Q: What does r2SCAN+rVV10 with HSE06 band edges give for F-43m CdSe(110) on Cmcm Ta3N5(001)?
A: The VBO (CdSe relative to Ta3N5) is -0.0553 eV and the CBO (CdSe relative to Ta3N5) is -0.900 eV.

Task: estimate the r2SCAN+rVV10 result for silica(101) (P41212) on arsenic telluride (100) (C2/m).
Answer: interfacial work of separation 0.804 J/m2, shortest interfacial contact distance 1.85 Å and interface dipole 1.21 eV

Q: What does r2SCAN+rVV10 with HSE06 band edges give for tungsten carbide (10-10) (P-6m2) on LiC(101) (Immm), coincidence cell 3 (remark: this method failed a lab check: a barrier's change between two metals on one substrate)?
A: The n-type SBH is 3.54 eV and the p-type SBH is 1.10 eV.

Task: estimate the r2SCAN result for ordered Ba3Sb0.5P1.5 [I-42d, No. 122].
Answer: formation enthalpy -1.23 eV atom⁻¹